Computed values

Calculations on Ir(CH2CHCH2) adsorbed on Si-terminated IrSi(011) (axes b < a < c) with rev-vdW-DF2 yield a closest Ir(ads)–Si(surf) contact of 2.28 Å, a shortest Ir(adsorbate)–Ir(surface) bond length of 2.75 Å, a longest intra-adsorbate Ir-C bond length of 2.19 Å, a length of the C–H bond in the adsorbed state of 1.09 Å and a C-C bond length of the adsorbed species of 1.43 Å.